First-principles data

compound	symmetry	functional	result
Hf5In3B	P63/mcm, hexagonal	DFT (r2SCAN)	V/N 20 Å³/atom
BaAlSi	Pnma, orthorhombic	DFT (r2SCAN)	V/N 28 Å³/atom
Cd5(BO3)3F	Cm	r²SCAN + spin-orbit coupling	spin-orbit-induced spin splitting in the valence band 3 meV; conduction band spin-splitting energy 0.00 meV
SrAgSn2	Cmcm, orthorhombic	DFT (r2SCAN)	Ag 4d PDOS per atom integrated over occupied states 9.8; EF-referenced center of mass of the occupied Ag 4d partial DOS -5.35 eV; Sn 5s PDOS per atom integrated over occupied states 1.6; EF-referenced center of mass of the occupied Sn 5s partial DOS -7.47 eV; Sn 5p PDOS per atom integrated over occupied states 3.2; EF-referenced center of mass of the occupied Sn 5p partial DOS -2.61 eV
LaCu2CmO4	P-3m1, trigonal	DFT (r2SCAN)	first-neighbor distance r(Cu–O) 1.80 Å; nearest-neighbour distance d(Cm–O) 2.40 Å; first-neighbor distance r(La–O) 2.43 Å
BaSrMgAg	Amm2, orthorhombic	DFT (r2SCAN)	Sr quadrupolar coupling magnitude 18.1 MHz; frequency of the uppermost Sr NQR line 2.92 MHz; principal EFG component Vzz at the Mg site -0.81 ×10²¹ V/m²; asymmetry parameter of the electric field gradient at Mg 0.56; Mg quadrupolar coupling magnitude 3.91 MHz; frequency of the uppermost Mg NQR line 1.11 MHz
Ba2NiPdSb2	P-6m2, hexagonal	hybrid DFT (HSE06)	calculated energy gap 0.0 eV
WPdPt	Imm2, orthorhombic	DFT (r2SCAN)	density of states at the Fermi energy including spin-orbit interaction 0.52 per eV per atom
Sr2Ag3Zn	Fmmm, orthorhombic	DFT (r2SCAN)	product of resistivity and electron mean free path along the least favourable axis 20.6 ×10⁻¹⁶ Ω m²
C5H10BrN3O	P-1, triclinic	r²SCAN+rVV10	mean Bader basin volume V_Bader of C 9.2 Å^3; mean Bader basin volume V_Bader of H 4.0 Å^3; mean Bader basin volume V_Bader of O 20.7 Å^3; mean Bader basin volume V_Bader of N 15.9 Å^3; mean Bader basin volume V_Bader of Br 38.8 Å^3
Cs4OI2	I4/mmm	r²SCAN+rVV10	formation energy -1.5 eV per atom
Rb2CaZn2O4	C2/m, monoclinic	r²SCAN shifted to the HSE06 gap	RI (long-wavelength limit) 1.80; electronic contribution to the dielectric constant 3.23; real refractive index (589 nm) 1.84; long-wavelength Δn 0.050; birefringence at a wavelength of 589 nm 0.054; Abbe no. 27
C27H28AsI2PPd	P1, triclinic	r²SCAN+rVV10	mean Bader basin volume V_Bader of Pd 22.3 Å^3; mean Bader basin volume V_Bader of C 11.1 Å^3; mean Bader basin volume V_Bader of As 15.8 Å^3; mean Bader basin volume V_Bader of P 9.8 Å^3; mean Bader basin volume V_Bader of H 6.8 Å^3; mean Bader basin volume V_Bader of I 49.7 Å^3
BiHgTeI	P3m1, trigonal	r²SCAN+rVV10	valence-band hole effective mass within the ab plane 1.3 mₑ; c-axis hole mass mh,c 0.45 mₑ
HfTi7N8	Fm-3m	DFT (r2SCAN)	L* value 89; a* -6; color parameter b* 50; CIELAB chroma C* 51
C9H3Cl3O3	P212121, orthorhombic	r²SCAN+rVV10	Cl 3p PDOS per atom integrated over occupied states 5.1; VBM-referenced center of mass of the occupied Cl 3p partial DOS -1.74 eV